Calculated properties

compound	space group	functional	E_form [eV per atom]
Sb3PS2Se4	Cm	rVV10	-0.19